{"compound": "Sr₂Ge", "space_group": "Fm3̄m, cubic", "system": "(111) slab", "method": "DFT-r2SCAN", "ionization potential [eV]": 2.46}
{"compound": "CrHfSbO₆", "space_group": "P3̄1c, trigonal", "system": "(101̄2) slab", "method": "r²SCAN+U", "ionization potential [eV]": 6.00}
{"compound": "Sn₅S₆", "space_group": "C2/m, monoclinic", "system": "(100) slab", "method": "r²SCAN+rVV10", "ionization potential [eV]": 5.43}
{"compound": "DyCu₂BS₄", "space_group": "P3₁21, trigonal", "system": "(101̄2) slab", "method": "DFT-r2SCAN", "remark": "4f levels left out", "ionization potential [eV]": 5.49}
{"compound": "PtS₂", "space_group": "R3̄m, rhombohedral", "system": "(0001) slab", "method": "r²SCAN+D4", "ionization potential [eV]": 6.21}
{"compound": "In₃AsP₂", "space_group": "Imm2, orthorhombic", "system": "(100) slab", "method": "DFT-r2SCAN", "ionization potential [eV]": 5.30}
{"compound": "ZrW₂N₄", "space_group": "Cc, monoclinic", "system": "(010) slab", "method": "DFT-r2SCAN", "ionization potential [eV]": 5.04}
{"compound": "In2TiSe5", "space_group": "C2/m", "system": "(001) surface", "method": "DFT-r2SCAN", "ionization potential [eV]": 5.91}
{"compound": "La3Cu3Bi2Sb2", "space_group": "I213", "system": "(110) surface", "method": "DFT-r2SCAN", "ionization potential [eV]": 3.30}
{"compound": "Hg₂MoO₄", "space_group": "P2₁/c, monoclinic", "system": "(102) slab", "method": "DFT-r2SCAN", "ionization potential [eV]": 6.69}
{"compound": "Li₄Au₂Te₃", "space_group": "P3̄m1, trigonal", "system": "(0001) slab", "method": "r²SCAN+D4", "ionization potential [eV]": 4.99}
{"compound": "InZrS3", "space_group": "P-31m", "system": "(0001) surface", "method": "r²SCAN+rVV10", "ionization potential [eV]": 5.14}
{"compound": "MgBeSiO₄", "space_group": "Pnma, orthorhombic", "system": "(001) slab", "method": "DFT-r2SCAN", "ionization potential [eV]": 6.98}
{"compound": "low-temperature 2H-BaMnO₃", "system": "(112̄0) slab", "method": "DFT-r2SCAN", "ionization potential [eV]": 4.29}
{"compound": "KTaSb₂O₆", "space_group": "P3̄m1, trigonal", "system": "(101̄0) slab", "method": "DFT-r2SCAN", "ionization potential [eV]": 5.52}
{"compound": "LiAuGe₂Cl₆", "space_group": "Pa3̄, cubic", "system": "(100) slab", "method": "DFT-r2SCAN", "ionization potential [eV]": 7.69}